Compound & Space group & Case & Functional & Remark & Equilibrium activation energy for diffusion by the Mo vacancy mechanism, relative to its most stable site (Mo-rich limit) [eV] & Activation energy for Mo-vacancy-mediated diffusion at equilibrium under N-rich conditions, referenced to the most stable site [eV] \\
\hline
orthorhombic MoN & Pnma & Ag impurity, rich limits from the elemental reference phases or the onset of spontaneous vacancy formation, neglecting secondary compound phases & optB86b-vdW on r²SCAN geometries & the same calculation in r2SCAN missed its lab check; the perfect host can distort, which makes this less sure; this route is in doubt & 3.65 & 2.58 \\
tetragonal Mo$_2$N & I4$_1$/amd & Ag impurity, rich limits from the elemental reference phases or the onset of spontaneous vacancy formation, neglecting secondary compound phases & optB86b-vdW on r²SCAN geometries & the same calculation in r2SCAN missed its lab check; the host's order may not be its lowest; the perfect host can distort, which makes this less sure; may not be converged with the cell's size; this route is in doubt & 3.34 & 3.09 \\